Computed values

Y3Ni8Ag in Cm, neutral Y-on-Ni antisite (site 2 of 4), 36-atom cell, from the pure elements by BEEF-vdW (remark: doubtful: it includes the strain energy of another functional's geometry) -> E_f 3.06 eV
Ti4CuZn(110) surface in P4/mmm, thickness t = 10.3 Å by PBEsol -> work function 4.07 eV
Hf2ZnSi, film with its surfaces parallel to the (010) planes, thickness ≈ 9 Å, indices referred to the ordered cell, Ga substituted for the outermost Zn by HSE06 -> theoretical E_g 0.00 eV
Ni5Cu4(001) surface in I4/mmm, thickness t = 5.2 Å by PBEsol (remark: doubtful) -> magnetization M 0.31 Bohr magnetons per atom
PtNiCuAl in Pmmm, neutral interstitial H (H_{i}), supercell of 32 atoms by r2SCAN -> DOS near E_F (about ±0.4 eV) 0.264 states/eV per atom
Sc4PtAu2Zn in R-3m by r2SCAN -> a-axis length 4.728 Å, cell length c 23.28 Å, ρ_calc 9.221 g/cm3, mean nearest-neighbor separation 2.833 Å, shortest interatomic distance d_min 2.795 Å
YCuMnGe2 in I-4m2, neutral Ge antisite on the Cu site (GeCu), supercell of 25 atoms by PBEsol -> DOS near E_F (about ±0.4 eV) 0.497 states/eV per atom, spin polarization near the Fermi level -31.36 %, net μ_spin per cell 14.84 μB, largest atomic spin magnetic moment 2.816 μB
Zr4Ti3SnO16 in Pmm2 by HSE06 -> mean interatomic distance between tin and its 6 nearest neighbouring atoms 2.067 Å